Simulation summary

Formula & Case & Functional & Remark & Result \\
\hline
SiOCH, modeled as methylated amorphous SiO2 with 2.8 Si-CH3 and 1.4 OH per nm² & reaction O-H* + MoCl5 → O-MoCl4* + HCl at a full inhibitor layer of (dimethylamino)trimethylsilane (bound by SiMe3(NMe2) + H* → SiC3H9* + C2H7N; 0.7 per nm²), cell footprint 1.45 nm², gas pressure set to 10 Pa & transition-state theory on optB88-vdW//r2SCAN+rVV10 & not checked against measurements; one patch of a glass that a learned potential made; the slab may have a lower form; with estimated vibrations & log10(k/s⁻¹) from the adsorbed state at 400 °C -3.5 \\
amorphous Si3N4 with 4.3×10¹⁴ cm⁻² NH2 and 4.3×10¹⁴ cm⁻² NH & reaction Ru(dmbd)(CO)3 → Ru(dmbd)(CO)2* + CO (Ru(dmbd)(CO)3 = tricarbonyl(2,3-dimethylbutadiene)ruthenium) at a full inhibitor layer of acetylacetone (enol) (bound by Hacac + NH2* → C5H7O2* + NH3; 3.4 per nm²), less one molecule per cell,, cell footprint 1.16 nm², gas pressure set to 10 Pa & transition-state theory on ωB97M-V//r2SCAN+rVV10 & not checked against measurements; a higher saddle may lie on the way; a spectator ligand has slipped on or left its metal; from a constrained structure, not a true saddle; its edge-sharing tetrahedra may be unusually reactive; one patch of a glass that a learned potential made; the constraint may raise the top; the slab has a lower form; the true top may be higher; with estimated vibrations & log10(k/s⁻¹) from the adsorbed state at 250 °C -19.7 \\